Computed values

PBEsol with ACBN0's U's run on FeAlAs2O8 in C2 finished: average ACBN0 Hubbard U on the p orbitals of the most electronegative anion = 7.7 eV
PBEsol with ACBN0's U's run on Li2CuI3 in Cmc21 finished: average ACBN0 Hubbard U on the p orbitals of the most electronegative anion = 3.5 eV
PBEsol with ACBN0's U's run on VInO2F4 in P-1 finished: average ACBN0 Hubbard U on the p orbitals of the most electronegative anion = 8.5 eV